First-principles data

A neutral missing O atom (site 1 of 5) in ZnTe2V2O10 [P-1, triclinic] (30-atom cell) was studied in MGGAC, where its net spin magnetic moment per cell equals 1.983 μ_B and its largest on-site spin moment equals 0.999 μ_B. A N substitutional on C in RbC2O2 [P-1, triclinic] (1 in 12) was studied in PBEsol (remark: doubtful: the cell isn't fully relaxed), where its net spin magnetic moment per cell equals 1 μ_B and its largest on-site spin moment equals 0.227 μ_B. A vanadium substitutional on Fe in calcium iron gallium oxide (CaFeGaO4) [Cmcm, orthorhombic] (1 in 6) was studied in r2SCAN+rVV10 (remark: doubtful: the moment doesn't fit the electron count, so bands are partly filled on this k-mesh), where its net spin magnetic moment per cell equals 3.533 μ_B and its largest on-site spin moment equals 3.799 μ_B. Within HLE16, a Se substitutional on O (site 1 of 3) in manganese zinc oxide (MnZn2O3) [Cc, monoclinic] (1 in 18) is found to have a net spin magnetic moment per cell of 0.000 μ_B and a largest on-site spin moment of 4.604 μ_B. A Ru substitutional on vanadium in α-divanadium pentoxide [Pmmn, orthorhombic] (1 in 8) was studied in r2SCAN+D3(BJ), where its net spin magnetic moment per cell equals 1 μ_B and its largest on-site spin moment equals 0.408 μ_B. Within MS1, a Sb substitutional on Te in Cd2HgS2Te [I-4m2, tetragonal] (1 in 5) is found to have a net spin magnetic moment per cell of 1 μ_B and a largest on-site spin moment of 0.170 μ_B. A neutral Cu-on-Sc antisite in ScCu2InO4 [R-3m] (32-atom cell) was studied in PBEsol (remark: doubtful), where its net spin magnetic moment per cell equals 1.999 μ_B. Within HSE06, a F substitutional on O (next to 1 Zn) in Sr2CoZnO2Se2 [Cm, monoclinic] (1 in 8) (remark: doubtful) is found to have a net spin magnetic moment per cell of 0.003 μ_B and a largest on-site spin moment of 2.354 μ_B. Within LDA, a N substitutional on O (site 2 of 3) in potassium lanthanum titanium oxide (KLaTi2O6) [P4/mmm, tetragonal] (4.17% N) is found to have a net spin magnetic moment per cell of 1 μ_B and a largest on-site spin moment of 0.671 μ_B. Within Hartree-Fock, a Cu substitutional on Cd (site 4 of 4) in cadmium mercury sulfide (Cd2HgS3) [Cm, monoclinic] (1 in 12) (remark: doubtful) is found to have a net spin magnetic moment per cell of 1 μ_B. A Mg substitutional on Si in SiO2 (silicon(IV) oxide) [I-42d, tetragonal] (1 in 16) was studied in PBEsol, where its net spin magnetic moment per cell equals 2 μ_B and its largest on-site spin moment equals 0.324 μ_B. A Hf substitutional on Te in beta-tellurium(VI) oxide (1 in 8) was studied in r2SCAN+D3(BJ)-ATM, where its net spin magnetic moment per cell equals 2 μ_B and its largest on-site spin moment equals 0.160 μ_B. A neutral missing Ca atom in Ca3SbBr3 [Pm-3m, cubic] (28-atom cell) was studied in r2SCAN, where its net spin magnetic moment per cell equals 2 μ_B and its largest on-site spin moment equals 0.482 μ_B. A Ge substitutional on Bi in Bi6TeO12 [R-3, rhombohedral] (16.7% Ge) was studied in optB86b-vdW, where its net spin magnetic moment per cell equals 1 μ_B and its largest on-site spin moment equals 0.333 μ_B. A neutral Ru-on-Al antisite defect (next to 4 Al and 4 Ru) in intermetallic TiRuAl2 [F-43m, cubic] (32-atom cell) was studied in PBEsol (remark: doubtful: the moment doesn't fit the electron count, so bands are partly filled on this k-mesh), where its net spin magnetic moment per cell equals 3.259 μ_B and its largest on-site spin moment equals 0.898 μ_B. Within TASK, Ba substituting for La in fergusonite LaNbO4 [C2/c] (1 in 4) is found to have a net spin magnetic moment per cell of 1.001 μ_B and a largest on-site spin moment of 0.093 μ_B.